First-principles data

Fe3 Ni8 (C2/m, no. 12) by PBEsol (remark: without LO-TO splitting) → highest zone-center phonon 285 cm-1
Ca2Pd2In3 (C2/m), (110) surface, 8.0 Å film by HSE06 (remark: doubtful) → density of states within about 0.2 eV of the Fermi level 0.431 states/eV per atom
Zr2TiNb2N5 (I4mm), (110) surface, 4.4 Å film by PBEsol → work function 3.00 eV
Pd2 Pt8 Rh1 (C2/m, no. 12), (001) face, film thickness 5.9 Å by HSE06 → calculated band gap 0.00 eV
Cl6 K2 Sb1 Tl1 (R3, no. 146), neutral vacancy on the K sublattice (site 1 of 2), relative to the pure elements, supercell of 30 atoms by PBEsol → formation energy 3.91 eV
Al1 In1 Se2 (Cc, no. 9), (010) face, film thickness 8.7 Å by LDA → calculated smallest direct gap 2.007 eV
Ni7 Pt1 Si4 (I$\bar{4}$2m, no. 121) by PBEsol → volume 12.5 Å³/atom
Ga5AlPSb5 (P1) by r2SCAN → lattice constant a 4.265 Å, lattice constant b 7.405 Å, lattice constant c 11.26 Å